We ran r2SCAN meta-GGA on Sc$_{2}$HfN$_{3}$(010) in No. 71 and found that its surface energy is 1.53 J/m2. We ran r2SCAN+rVV10 on TlBiS$_{2}$ in No. 166 and found that its calculated density is 7.41 g/cc, its energy above the convex hull of competing phases is -21 meV atom⁻¹ and its cohesive energy of the solid is 3.26 eV per atom.